Simulation summary

| crystal | system | theory | remark | result |
|---|---|---|---|---|
| amorphous form of InGaZnO₄ | O atom (neighbours Ga at 2.03 Å (which has 5 O), Ga at 2.07 Å (5 O), In at 2.08 Å (5 O), In at 2.20 Å (6 O); 2.53 Å from the defect) at an O vacancy holding two H (charge +1; as two H on metals; the missing O was bonded to 3 In and 1 Zn; nearest metals Zn at 1.7 Å, In at 2.3 Å, In at 2.3 Å, In at 2.5 Å and Zn at 3.0 Å) | HSE06 on r2SCAN geometries | a learned potential made the glass; the structure isn't a minimum in HSE06; this form is never the stable one in HSE06 | atomic s spin population ρs in the PAW sphere 0.002 electrons; p component of the local spin magnetization in the PAW sphere 0.052 electrons |
| amorphous Ga-Zn oxide (Ga:Zn = 1:2) | Ga atom (neighbours O at 1.81, 1.84, 1.89 and 1.95 Å; nearest metal Zn at 2.79 Å; 4.02 Å from the defect) at an O vacancy holding one H (charge 0; as H on metal; the missing O was bonded to 1 Ga and 2 Zn; nearest metals Ga at 1.8 Å, Zn at 1.9 Å, Zn at 2.1 Å, Zn at 3.0 Å and Ga at 3.4 Å) | LAK on r2SCAN geometries | a learned potential made the glass; this form is never the stable one in HSE06 | atomic s spin population ρs in the PAW sphere -0.002 electrons; p component of the local spin magnetization in the PAW sphere -0.003 electrons; d component of the site-projected spin magnetisation (PAW sphere) 0.001 electrons |